crystal & case & theory & remark & result \\
\hline
reaction Cu(CF3C(O)CC(CF3)O)(vtms)* → Cu(vtms)* + CF3C(O)CC(CF3)O* on Al-terminated θ-CuAl2(001) & vtms: vinyltrimethylsilane, SiC5H12 & optB88-vdW//rev-vdW-DF2 & this method puts whole depositions too far uphill & ΔE$_{rxn}$ (species adsorbed separately) -0.35 eV \\
IrF$_5$ + AlH$_3$F → IrHF$_5$ + AlH$_2$F reaction with all species adsorbed on Al/Ir-terminated IrAl(110) & - & optB88-vdW//rev-vdW-DF2 & this method puts whole depositions too far uphill; a bond is so stretched that an adsorbate may be little more than its pieces & ΔE$_{rxn}$ (species adsorbed separately) 0.64 eV \\
clean (0001) facet of Ru & reaction SiH(NMe2)3 → Si(NMe2)3* + H* (SiH(NMe2)3 = tris(dimethylamino)silane) at a full inhibitor layer of aniline (bound by aniline → C6H6N* + ½ H2; 1.9 per nm²), less one molecule per cell,, 1.57 nm² surface unit cell & optB88-vdW//r²SCAN+rVV10 & not checked against measurements & reaction energy to the adsorbed products, relative to the separated reactants -2.56 eV \\
NbCl$_3$_ads → NbCl$_2$_ads + Cl_ads on silicon-terminated NbSi$_2$(10$\bar{1}$2) & - & r²SCAN+rVV10//rev-vdW-DF2 & this method puts whole depositions too far uphill; the surface itself rearranges & ΔE$_{rxn}$ (species adsorbed separately) 0.03 eV \\
otherwise clean Si(001)-2×1, with its top three layers of Ge & reaction H* + H* → H2(g) (recombinative desorption) at the two atoms of one dimer (Ge-H and Ge-H), 2.36 nm² cell & RPBE//r²SCAN+rVV10 & not checked against measurements; other bonds change too; the surface rearranged as it relaxed & ΔE$_{rxn}$ (separated products) 0.64 eV; reaction energy ΔE before by-product desorption, products adsorbed 0.68 eV; product desorption energy -0.04 eV \\
the reaction MoO(OH)Cl2* + H* → MoOCl2* + H2O* on Si-terminated hexagonal MoSi2(10-11) & - & rev-vdW-DF2 & this method puts whole depositions too far uphill & ΔE$_{rxn}$ (species adsorbed separately) 0.30 eV \\
reaction cyclo[CH2CH2CH2CH2CH2CH]* → cyclo[CH2CH2CH2CH2CHCH]* + H* on Al-terminated γ-TiAl(110) & - & optB88-vdW//rev-vdW-DF2 & not checked against measurements & ΔE$_{rxn}$ (species adsorbed separately) -0.10 eV \\
CH$_3$C(O)$_2$CHC(CH$_3$)O* → CH$_3$C(CH)O* + CH$_3$C(O)O* on Ir(111) & - & rev-vdW-DF2 & not checked against measurements & ΔE$_{rxn}$ (species adsorbed separately) -1.23 eV \\
SiICH$_3$* → CH$_3$* + SiI* on the Si-terminated TiSi(210) surface (b < c < a) & - & r²SCAN+rVV10//rev-vdW-DF2 & not checked against measurements & ΔE$_{rxn}$ (species adsorbed separately) 0.74 eV \\
amorphous Al$_2$O$_3$ with 7.2 OH/nm² & reaction O-[C4H11Si]* + MoCl5 → O-MoCl4* + [C4H11Si]Cl at a full inhibitor layer of butylsilane (bound by SiH3(nBu) + H* → SiC4H11* + H2; 2.7 per nm²), 1.11 nm² surface unit cell & optB88-vdW//r²SCAN+rVV10 & not checked against measurements; one patch of a glass that a learned potential made; the slab has a lower form & reaction energy to the adsorbed products, relative to the separated reactants -1.06 eV \\
the reaction Ti(CH3)* → Ti(CH2)* + H* on Si-terminated C49-TiSi2(021) (axes a < c < b) & - & RPBE//rev-vdW-DF2 & this method puts whole depositions too far uphill & ΔE$_{rxn}$ (species adsorbed separately) 0.41 eV \\
otherwise H-covered Si(001)-2×1 & reaction Cl* + H* → HCl(g) (recombinative desorption; both atoms leave one Ge atom) with both atoms from the first of two neighbouring top atoms that aren't dimerised (GeH-Cl and GeH-H), 2.36 nm² cell & r²SCAN+rVV10 & not checked against measurements & ΔE$_{rxn}$ (separated products) 1.49 eV; reaction energy ΔE before by-product desorption, products adsorbed 1.24 eV; product desorption energy 0.25 eV \\
SiHCl$_2$_ads → SiHCl_ads + Cl_ads on silicon-terminated Mo$_3$Si(110) & - & optB88-vdW//rev-vdW-DF2 & not checked against measurements & ΔE$_{rxn}$ (species adsorbed separately) 0.02 eV \\
Ge(111) with one Cl bonded to every outermost Ge atom & etch step (*Ge)3GeCl + H(g) → (*Ge)2GeHCl + *Ge• (H• breaking the Ge-Ge back bond), surface unit cell of 1.25 nm² & HSE06-D3(BJ)//r²SCAN+rVV10 & not checked against measurements; its electronic state is in doubt & reaction energy from the separated reactants to the product -0.60 eV \\
Mo(110) with 3.6 Cl per nm² on its terrace & etch step *MoOCl2 + *Cl → MoOCl3(g) (the Mo is an adatom, and takes Cl from the terrace), 1.12 nm² cell & RPBE//r²SCAN+rVV10 & not checked against measurements; the product is barely a minimum & E$_{rxn}$ to the adsorbed product state 0.91 eV \\
the reaction Al(N(CH3)2)* → Al* + N(CH3)2* on Al/Ni-terminated NiAl(110) & - & r²SCAN+rVV10//rev-vdW-DF2 & this method puts whole depositions too far uphill & ΔE$_{rxn}$ (species adsorbed separately) 1.23 eV \\
TiN(100) (clean surface) & reaction tBuCOOH → O2CtBu* + H* (by O-H scission, with the H going to the surface's N; tBuCOOH = pivalic acid), 1.16 nm² surface unit cell & optB88-vdW//r²SCAN+rVV10 & not checked against measurements & reaction energy to the adsorbed products, relative to the separated reactants -1.86 eV \\
elementary step C$_2$H$_6$* → 2 CH$_3$* on HfSi(210) with Si termination (indexed with b < c < a) & - & RPBE//rev-vdW-DF2 & not checked against measurements & ΔE$_{rxn}$ (species adsorbed separately) 1.20 eV \\
reaction HfCpN* → HfN* + (Cp)* on Hf/N-terminated HfN(100) & - & r²SCAN+rVV10//rev-vdW-DF2 & this method puts whole depositions too far uphill; the program warned about an electronic state & ΔE$_{rxn}$ (species adsorbed separately) 0.59 eV \\
amorphous Si2N2O with 1.7 NH2, 3.4 OH and 3.4 NH per nm² & reaction O-H* + Hf(NEtMe)4 → O-Hf(NEtMe)3* + HNEtMe (Hf(NEtMe)4 = tetrakis(ethylmethylamido)hafnium), 1.18 nm² cell & rev-vdW-DF2//r²SCAN+rVV10 & not checked against measurements; its edge-sharing tetrahedra may be unusually reactive; one patch of a glass that a learned potential made; the slab has a lower form & reaction energy to the adsorbed products, relative to the separated reactants -2.04 eV; net reaction energy with reactants and products at infinite separation -1.38 eV; overall reaction energy, separated reactants to separated products (annealed surface) -1.56 eV; by-product desorption energy 0.66 eV \\
m-ZrO$_2$($\bar{1}$11) hydroxylated with 4.5 bridging OH nm⁻² & reaction Ru(tmm)(CO)3 → Ru(tmm)(CO)2* + CO (Ru(tmm)(CO)3 = tricarbonyl(trimethylenemethane)ruthenium) at a full inhibitor layer of butanethiol (bound by BuSH + OH* → C4H9S* + H2O; 3.0 per nm²), 1.33 nm² surface unit cell & HSE06-D3(BJ)//r²SCAN+rVV10 & not checked against measurements & reaction energy to the adsorbed products, relative to the separated reactants 1.01 eV \\
*CH$_3$CHC → *CH$_2$CHC + *H over Rh(111) & - & optB88-vdW//rev-vdW-DF2 & not checked against measurements & ΔE$_{rxn}$ (species adsorbed separately) 0.15 eV \\
amorphous HfO$_2$ with 6.7 OH/nm² & reaction [C4H10N]* + HfCp(NMe2)3 → NMe2* + [C4H10N]Hf(C5H5)(NMe2)2 (HfCp(NMe2)3 = (cyclopentadienyl)tris(dimethylamido)hafnium) at a full inhibitor layer of butylamine (bound by BuNH2 + OH* → C4H10N* + H2O; 4.2 per nm²), less one molecule per cell,, 1.19 nm² surface unit cell & HSE06-D3(BJ)//r²SCAN+rVV10 & not checked against measurements; in the adsorbed product the ligand only bridges to the surface; one patch of a glass that a learned potential made & reaction energy to the adsorbed products, relative to the separated reactants 0.25 eV \\
*CHOH → *COH + *H over Cu(111) & - & RPBE//rev-vdW-DF2 & not checked against measurements & ΔE$_{rxn}$ (species adsorbed separately) 0.18 eV \\